First-principles data

| Compound | System | Functional | Remark | Mean reaction energy between zero coverage and this coverage [eV] |
|---|---|---|---|---|
| initially clean Al(110) after adsorption of 8.9 O atoms per nm² | reaction H2O(g) → O(surface) + H2(g), surface unit cell of 0.90 nm² | r2SCAN+rVV10 | this method missed its lab check; a rebuilt layer, which a real surface needn't reach | -2.32 |